First-principles data

cubic potassium cadmium fluoride (KCdF<sub>3</sub>) [Pm-3m], lattice fixed to that of KZnF<sub>3</sub> by RPBE (remark: doubtful) => hole mass (harmonic mean over directions) 0.922 m_e
tetragonal ordered Mg<sub>0.5</sub>Cd<sub>0.5</sub>PbO<sub>2</sub> [P4mm] by r2SCAN meta-GGA (remark: doubtful) => hole mass (harmonic mean over directions) 0.961 m_e
rhombohedral ordered Ba<sub>0.5</sub>Sr<sub>0.5</sub>O [R-3m] by r2SCAN meta-GGA => hole mass (harmonic mean over directions) 1.137 m_e
monoclinic GeMgO<sub>6</sub>Sc<sub>2</sub> [P2<sub>1</sub>/c], under 5 GPa by r2SCAN+D3(BJ) => hole mass (harmonic mean over directions) 1.266 m_e